Computed values

Formula  Case  Theory  Remark  Result
Si–N scission reaction between F⁻ and a water-solvated silicon nitride cluster (Si(OH)₃-NHSiH₃)  1 further explicit water, etchant at 1 mol/L, associative path  r2SCAN-D4/SMD//B3LYP-D4  this method missed its lab check; in ωB97M-V/SMD it lies below a neighboring minimum, so is no barrier from that side; with so few waters the separated reactants lie too high, so the etchant seems too reactive  TS2 free energy referenced to the free reactants (H-transfer step, T = 25 °C) 17.1 kJ mol⁻¹; TS3 free energy vs. free reactants (H transfer with Si-N bond rupture, 25 °C) 16.2 kJ mol⁻¹
aqueous cleavage of the Si-C bond of Si(OH)3-CH2SiH3 (a cluster model of SiC or SiCO) by HF with H3O⁺  3 further explicit waters, etchant at 1 mol/L, its parts already together, dissociative path  LC-ωPBE-D3(BJ)/SMD//B3LYP-D4  this method missed its lab check; no saddle was found, so a constrained structure stands in for it  Gibbs energy of the second transition state relative to the separated reactants (Si-C breaks, 25 °C) 148.9 kJ/mol